According to r2SCAN+U, Cs2Ni2C6O15 in P-31c has an E_form of -1.56 eV atom⁻¹.

At the r2SCAN+rVV10 level, InS in C2/c (treated as non-magnetic) shows an E_form of -0.57 eV atom⁻¹. In the lab, InS (Pnnm) shows a formation enthalpy of -33 kcal/mol (298 K).

According to r2SCAN meta-GGA, Ti3Al7 in C2/m has an E_form of -0.45 eV atom⁻¹.

At the r2SCAN+rVV10 level, HfGe11S24 in P2 shows an E_form of -0.48 eV atom⁻¹.

At the r2SCAN meta-GGA level, LaAu2Cd9 in I4_1/amd shows an E_form of -0.29 eV atom⁻¹.

According to r2SCAN+rVV10, Ac5Sc2Nb3Te5 in I4/mmm has an E_form of -1.11 eV atom⁻¹.

According to r2SCAN meta-GGA, HgSiSe3 in Pnma has an E_form of -0.38 eV atom⁻¹.

According to r2SCAN meta-GGA, Rb2TiO3 in Cmcm has an E_form of -2.62 eV atom⁻¹.

According to r2SCAN meta-GGA, InZr2N2 in P4/nmm has an E_form of -1.45 eV atom⁻¹.

According to r2SCAN+rVV10, KBa7Sb3Te3 in R3 has an E_form of -1.60 eV atom⁻¹.

At the HSE06 hybrid DFT level, AlTaO4 in I4_1md shows an E_form of -3.00 eV atom⁻¹.

At the r2SCAN+U level, MnTiO4 in P4/m shows an E_form of -2.52 eV atom⁻¹.

At the r2SCAN meta-GGA level, Sr3NiCu2 in Cmcm shows an E_form of 0.00 eV atom⁻¹.

According to r2SCANh, V3Ni10Si in C2/m has an E_form of -0.23 eV atom⁻¹.

According to r2SCAN meta-GGA, Fe2Co4PdPt8Al in P4/mmm has an E_form of -0.32 eV atom⁻¹.

At the r2SCAN+rVV10 level, Hf2ReN5 in Pnnm shows an E_form of -1.07 eV atom⁻¹.

At the r2SCAN+U level, Y2CuO4 in Cmce shows an E_form of -3.04 eV atom⁻¹.

At the r2SCAN meta-GGA level, Zr3ReN6 in Cmc2_1 shows an E_form of -1.23 eV atom⁻¹.

At the r2SCAN meta-GGA level, Cu6PtO8 in C2/m shows an E_form of -0.70 eV atom⁻¹.

According to r2SCAN meta-GGA, Li4TeO5 in P-1 has an E_form of -1.93 eV atom⁻¹.

At the r2SCAN meta-GGA level, Sc6VO12 in R-3 shows an E_form of -3.43 eV atom⁻¹.

At the r2SCAN+rVV10 level, Na2Ca2Y3Bi4Se2 in R-3m (treated as non-magnetic) shows an E_form of -1.24 eV atom⁻¹.

At the r2SCAN+rVV10 level, ordered InAs1.5P1.5 in R3m shows an E_form of -0.11 eV atom⁻¹.

At the r2SCAN meta-GGA level, Pt2ThO4 in I41/a shows an E_form of -1.96 eV atom⁻¹.

At the r2SCAN+rVV10 level, La3Bi5O8I8 in P4mm shows an E_form of -1.84 eV atom⁻¹.

At the r2SCAN meta-GGA level, W7Fe8RuSi8 in F-43m shows an E_form of -0.12 eV atom⁻¹.

According to r2SCAN meta-GGA, LaTh2NbO8 in I-42m has an E_form of -3.73 eV atom⁻¹.

At the r2SCAN+U level, NaBiV2O8 in C2/m shows an E_form of -1.93 eV atom⁻¹.

At the r2SCANh level, Ti4Sn14IrSbO40 in P-1 shows an E_form of -2.08 eV atom⁻¹.

At the GGA-PBEsol level, Mg24Pt16Zn9 in R3m shows an E_form of -0.60 eV atom⁻¹.

According to r2SCANh, AgIn8Al7O24 in P-6m2 has an E_form of -2.34 eV atom⁻¹.

According to HSE06 hybrid DFT, Cs2HfO3 in Cmce has an E_form of -2.45 eV atom⁻¹.